[r2SCAN] AgCaSr2 (space group Pnma), neutral strontium-site vacancy, Sr-rich limit: E_form = 1.2 eV
[r2SCAN] Sc2SiS (space group Cmcm), neutral S vacancy, S-rich: E_form = 4.5 eV
[r2SCAN] HfMoO4 (space group C2/m), neutral O vacancy, O-rich: E_form = 4.7 eV
[r2SCAN] WLaBO6 (space group P21), neutral oxygen-site vacancy, O-rich limit: E_form = 5.4 eV
[r2SCAN+U] cubic strontium ferrate(IV), neutral oxygen-site vacancy, O-rich limit: E_form = 0.8 eV
[r2SCAN] CaAs2O6 (space group P-31m), neutral O vacancy, O-rich: E_form = 4.2 eV
[r2SCAN+rVV10] Cd5Te4Se (space group P3m1), neutral selenium-site vacancy, Se-rich limit: E_form = 3.0 eV
[r2SCAN] VBa4N4 (space group P-1), neutral nitrogen-site vacancy, N-rich limit: E_form = 2.5 eV
[r2SCAN] thallium bismuth sulfide (space group R-3m), neutral bismuth-site vacancy, Bi-rich limit: E_form = 2.9 eV
[r2SCAN+rVV10] Ag4TeS5 (space group I4/m), neutral sulfur-site vacancy, S-rich limit: E_form = 0.5 eV
[r2SCAN] AuMg2Sr (space group Cmcm), neutral magnesium-site vacancy, Mg-rich limit: E_form = 1.2 eV
[r2SCAN+rVV10] BiRbS2 (space group R-3m), neutral bismuth-site vacancy, Bi-rich limit: E_form = 3.9 eV
[r2SCAN] AgSrGe2 (space group Pnma), neutral strontium-site vacancy, Sr-rich limit: E_form = 3.4 eV
[r2SCAN] cubic pyrochlore scandium pyrogermanate, neutral oxygen-site vacancy, O-rich limit: E_form = 4.7 eV
[r2SCAN] Fe8Mn (space group I4/mmm), neutral iron-site vacancy, Fe-rich limit: E_form = 1.7 eV
[r2SCAN] calcium orthogermanate (space group I41/acd), neutral oxygen-site vacancy, O-rich limit: E_form = 5.0 eV
[r2SCAN] calcium scandate (space group Pnma), neutral calcium-site vacancy, Ca-rich limit: E_form = 8.8 eV
[r2SCAN] Ba3ZnNb2O9 (space group P-3m1), neutral O vacancy, O-rich: E_form = 5.9 eV
[PBE0] Al5Bi3O12 (space group Ia-3d), neutral oxygen-site vacancy, O-rich limit: E_form = 5.4 eV
[r2SCAN] A15 PdTi3, neutral palladium-site vacancy, Pd-rich limit: E_form = 4.2 eV
[r2SCAN] Ni3In7 (space group Im-3m), neutral Ni vacancy, Ni-rich: E_form = 0.8 eV
[r2SCAN+rVV10] BeHg2Te3 (space group Cmc21), neutral mercury-site vacancy, Hg-rich limit: E_form = 1.2 eV
[r2SCAN+rVV10] GaAgTeSe (space group I212121), neutral silver-site vacancy, Ag-rich limit: E_form = 0.5 eV
[r2SCAN] RhLaGe (space group Pnma), neutral lanthanum-site vacancy, La-rich limit: E_form = 2.9 eV
[r2SCAN] Ir2Ba3LiO9 (space group P63/mmc), neutral oxygen-site vacancy, O-rich limit: E_form = 2.7 eV
[r2SCAN] MnSrN2 (space group P21/c), neutral nitrogen-site vacancy, N-rich limit: E_form = 1.3 eV
[r2SCAN] Cu3AsTe4 (space group I-42m), neutral arsenic-site vacancy, As-rich limit: E_form = 1.1 eV
[r2SCAN] CeCuAgIn (space group F-43m), neutral Cu vacancy, Cu-rich: E_form = 0.2 eV
[r2SCAN+rVV10] BaGa2As2 (space group P21/c), neutral Ga vacancy, Ga-rich: E_form = 2.4 eV
[r2SCAN] nickel orthotitanate (space group P4122), neutral oxygen-site vacancy, O-rich limit: E_form = 4.5 eV
[r2SCAN] alpha-gallium germanium telluride, neutral tellurium-site vacancy, Te-rich limit: E_form = 2.7 eV
[r2SCAN] pyrite-type magnesium ditelluride, neutral magnesium-site vacancy, Mg-rich limit: E_form = 3.6 eV